When a surface O atom (bonded to 2 Ru, and to Mo of the adsorbate; 0.5 Å above the adsorbate-free surface's top heavy atom) beside intact adsorbed Mo(C6H6)2 on Ru(0001)-p(2×2)-O (θ = 1/4, hcp sites) (surface concentration Γ = 0.99 nm⁻²) is calculated with r2SCAN+rVV10 (remark: partly dissociated, with a bond stretched by over 18%; at best metastable, as a reacted form is lower; a bond of the surface opens), the min. O-Ru bond distance is 2.08 angstrom, the d_max(O–Ru) is 2.12 angstrom and the substrate–adsorbate bond distance d(O–Mo) is 1.96 angstrom.